Calculated properties

* Ti-doped InGaZnO4 (R3m, 11.1% of Zn sites substituted, 1.4×10²¹ cm⁻³), Ga and Zn on separate crystal planes, periodically arranged neutral dopants, cell fixed to the undoped r2SCAN one, spin-orbit interaction omitted: r2SCAN meta-GGA (remark: not checked against measurements; dopant states pin the Fermi level, so the carrier count is an estimate) mean energy of the minority-spin Ti d level in the conduction band (above the valence band edge) 4.55 eV, bottom of the minority-spin Ti d level in the conduction band (above the valence band edge) 4.39 eV, top of the minority-spin Ti d level in the conduction band (above the valence band edge) 4.78 eV, occupied fraction of the Ti d-derived minority-spin level inside the conduction band 0.0 %, share on Ti of the minority-spin Ti d level in the conduction band 72 %